When tetragonal Pt$_2$Co$_8$WMo [P-4m2, #115] (SL with (m, n) = (1, 1)) is calculated with PBEsol+DMFT, the largest screened d-shell local moment in the paramagnetic phase is 0.565 μ_B, the max. d-shell μ$_{inst}$ is 1.819 μ_B and the quasiparticle mass enhancement is 1.772.
When orthorhombic Pt$_2$Nb [Immm, #71] is calculated with PBEsol+DMFT, the largest screened d-shell local moment in the paramagnetic phase is 0.094 μ_B, the max. d-shell μ$_{inst}$ is 1.722 μ_B and the quasiparticle mass enhancement is 1.062.